Within transition-state theory on ωB97M-V//r²SCAN+rVV10, the reaction O-[C3H9Si]* + Ir(acac)3 → O-Ir(acac)2* + [C3H9Si]acac (Ir(acac)3 = tris(acetylacetonato)iridium) at a full inhibitor layer of (dimethylamino)trimethylsilane (bound by SiMe3(NMe2) + H* → SiC3H9* + C2H7N; 2.8 per nm²), less one molecule per cell, on a-SiO2 with a surface OH coverage of 4.1 per nm² (1.45 nm² supercell, gas pressure 10 Pa) (remark: not checked against measurements; a higher saddle may lie on the way; one patch of a glass that a learned potential made; the slab has a lower form; with estimated vibrations) is found to have a log10 of the net turnover frequency in s⁻¹ at 150 °C, neglecting competing reactions of -27.9, a log10 of the net turnover frequency in s⁻¹ at 250 °C, neglecting competing reactions of -23.4 and a log10 of the net turnover frequency in s⁻¹ at 350 °C, neglecting competing reactions of -20.4.